Computed values

orthorhombic PdS2(001) with an orthorhombic BaTiO3(100) overlayer was studied in r²SCAN+rVV10, where its work of separation equals 0.698 J m⁻² and its shortest interfacial contact distance equals 2.74 Å. Within r²SCAN+rVV10 with HSE06 band edges, Pm-3m SrTiO3(100) on F-43m ZnTe(100) is found to have a band offset VBM(SrTiO3) − VBM(ZnTe) of -2.08 eV and a band offset CBM(SrTiO3) − CBM(ZnTe) of -0.783 eV. Within r²SCAN+rVV10, Fd-3m MgAl2O4(110) on P-43m Cu3TaTe4(110) is found to have a work of separation of 0.800 J m⁻², a shortest interfacial contact distance of 1.90 Å and an interfacial dipole shift of 0.438 eV. Within r²SCAN with hybrid band edges, Ti0.9Ga0.1O1.95 on top of GaN (remark: a learned potential made the glass; this method failed a lab check: barrier for electrons) is found to have a CBO (barrier for electrons) of 0.733 eV.